Calculated properties

formula	space group	case	measured	functional	remark	mean electron effective mass [m_e]
ordered Mg₀.₈Cd₀.₂Te	R3m	-	-	PBE+D3(BJ)	-	0.15
Ga₄TeSeS₂	P3m1	-	-	r²SCAN	-	0.15
SnGe₂O₆	C222	in the unit cell of SnSi₂O₆	-	SCAN	-	0.42
Au₂K₂I₃Cl₃	Fmm2	-	-	BLYP+D3	-	0.15
BST 50/50	P4/mmm	-	-	GGA-PBEsol	-	0.56
Mo2SSe3	P-6m2	-0.5% biaxial strain in the (0001) plane	-	PBE+D3(BJ)	-	0.64
Mg2ZnO3	P-3m1	-	-	GGA-PBE	-	0.33
KNaTiO3	C2/c	-	-	GGA-PBE	doubtful	3.62
ordered Ge₁.₅Si₁.₅N₄	P31c	(0001) biaxial strain, ε∥ = +3%, ε⊥ = 0	-	r²SCAN	-	0.34
barium hydride iodide	P4/nmm	-	-	LDA	-	0.45
anti-Ruddlesden–Popper Ca₄As₂O	-	-	-	GGA-PBEsol	-	0.26
Al₂InScO₆	R3	-	-	GGA-PBEsol	-	0.41
ordered Sn₀.₅Ge₀.₅O	P4/nmm	+0.8% biaxial strain parallel to (001)	-	LDA (VWN)	-	0.29
TiO2	P3221	+0.8% uniaxial strain along [1-100]	unstrained TiO2 (anatase, I41/amd): electron mass 1 m_e (single crystal)	GGA-PBEsol	-	1.15
SbTaC2	R3m	-	-	LDA	-	0.51
PbMgFeH6	F-43m	-	-	GGA-PBEsol	-	0.77
ordered Mg₀.₃₇₅Cd₀.₆₂₅O	Pm	-	-	GGA-PBE	-	0.17
GaInO₃	P6₃/mmc	+1.6% biaxial strain parallel to (0001)	-	WC	-	0.16
GaGe2SbS5	-	sheet	-	GGA-PBE	-	0.73
Al₂GaInS₅O	P1	(001) biaxial strain, ε∥ = +3%, ε⊥ = 0	-	r²SCAN	-	0.22
CuHgSBr	Pmma	+2% biaxial strain in the (100) plane	-	LDA	-	0.31
SnTiPb₂O₆	Pmm2	+3.6% [010]/[001] shear strain	-	GGA-PBEsol	-	0.57
Ca₂TeO₅	C2/c	in the unit cell of Pb₂TeO₅	-	GGA-PBEsol	-	0.44
Pb2CuTeO6	I4/m	+2% biaxial strain in the (001) plane	-	GGA-PBEsol	doubtful: the gap is so narrow that the bands may be inverted	1.17
Zn₂CaP₂	P3̄m1	-1.5% biaxial strain parallel to (112̄0)	-	GLLB-SC	-	0.32
thortveitite-type scandium pyrosilicate	-	(001) biaxial strain, ε∥ = +3%, ε⊥ = 0	-	GGA-PBE	-	2.25
alpha-LiH₂N	-	(110) biaxial strain, ε∥ = -4.5%, ε⊥ = 0	-	r²SCAN	-	0.56
Sr2AlSbO6	Fm-3m	-	-	r²SCAN	-	0.32
ordered Ti₀.₅Zr₀.₅O₂	R3̄m	P = 5 GPa	-	LAK	doubtful	2.23
ordered Ge₀.₅Si₀.₅O₂	Pmn2₁	+0.8% biaxial strain parallel to (001)	-	GGA-PBE	-	0.35
SnMgO₂	Imma	-	-	GGA-PBE	-	0.30
SnHf₂SiO₈	Pmmm	-	-	GGA-PBEsol	-	0.43